formula	symmetry	method	remark	result
LiTiIrSn	F-43m	PBEsol	-	effective mass of electrons 0.87 m0
Ca<sub>2</sub>Fe<sub>2</sub>Cu	Immm	PBEsol+DMFT	not the ground state	largest paramagnetic-state d-shell local moment at long times 1.889 μB; largest instantaneous d-shell magnetic moment 2.288 μB; quasiparticle mass enhancement 6.227